Simulation summary

amorphous In-Ga oxide (In:Ga = 2:1), In atom (bonded to 6 O; 2.84 Å from the defect) at interstitial H (charge +1; as a hydroxyl; nearest metals Ga at 2.6 Å, In at 2.7 Å, In at 2.8 Å, In at 2.8 Å and Ga at 3.1 Å); DFT-r2SCAN (remark: such values missed their lab check, which had only other elements; a learned potential made the glass); C_Q (e²qQ/h) of ¹¹⁵In 169 MHz; quadrupolar asymmetry parameter η$_{Q}$ 0.41
amorphous indium gallium oxide with an atomic In:Ga ratio of 1:1, In atom (neighbours O at 2.05, 2.08, 2.17 and 2.24 Å; H at 1.75 Å; nearest metal Ga at 3.14 Å; 1.75 Å from the defect) at an O vacancy with one H 3.4 Å away (charge -1; as H on metal; the missing O was bonded to 3 In and 1 Ga; the metals nearest to the vacant site are In at 1.5 Å, In at 2.0 Å, Ga at 2.2 Å, In at 3.3 Å and Ga at 3.6 Å); LAK on r2SCAN geometries (remark: such values missed their lab check, which had only other elements; a learned potential made the glass; metals trap two of the electrons, and in HSE06 such forms are almost never as stable as charge +1); C_Q (e²qQ/h) of ¹¹⁵In -229 MHz; quadrupolar asymmetry parameter η$_{Q}$ 0.49